With LAK, we obtain for La on Hf's site in a stack of monoclinic HfO$_2$(010) between TiN(001) electrodes with 3.7 more O per nm² (2.8 Å from the outermost electrode plane at interface 1, site bonded to 6 O, 9.4×10¹³ cm⁻²) (remark: one site in one model; not checked against measurements) an energy to form the defect with electrons exchanged at the electrode Fermi level and atoms with dhcp lanthanum and hcp hafnium of 0.48 eV.